r2SCAN run on InO [I4/mmm], neutral V_In, at the In-rich extreme finished: ΔE_f = 5.35 eV
r2SCAN run on Mn5Ge2 [Ibam], neutral V_Mn, 4a site (0, 0, 0.25), Mn-rich conditions finished: ΔE_f = 0.56 eV
r2SCAN run on Gd2GeO5 [P21/c], neutral O vacancy, site 4e at 0.39 0.7 0.49, O-rich finished: ΔE_f = 3.42 eV
r2SCAN run on Ti3Se4 [C2/m], neutral V_Se, Wyckoff 4i, x = 0.37, y = 0, z = 0.03, selenium-rich growth finished: ΔE_f = 3.78 eV
r2SCAN run on ZrTe [P-6m2], neutral V_Zr, at the Zr-rich extreme finished: ΔE_f = 1.95 eV
r2SCAN run on Y2RuAu [P4/mmm], neutral Y vacancy, Y-rich finished: ΔE_f = 2.99 eV
r2SCAN+rVV10 run on C7H17EuO11 [P-1], neutral V_C, Wyckoff 2i, x = 0.28, y = 0.61, z = 0.2, carbon-rich growth finished: ΔE_f = 0.62 eV
r2SCAN run on Sc4SbSe2 [Cmcm], neutral V_Sb, at the Sb-rich extreme (remark: Another defect let the crystal relax to a form that is 6 meV per atom lower, so the crystal may be unstable, though in a metal so small a gain may come from the sampling of k-points) finished: ΔE_f = 3.53 eV